Formula, Symmetry, System, Method, "Distance from the Ti atom to its nearest neighbour, N (charge +1) [Å]", Displacement of the Ti atom from the lattice site (charge +1) [Å], "Distance from the Ti atom to its nearest neighbour, N (charge 0) [Å]", Displacement of the Ti atom from the lattice site (charge 0) [Å]
InAl7N8, Cm, "Ti on In's site, an ordered alloy", HSE06 hybrid DFT, 1.90, 0.03, 1.97, 0.06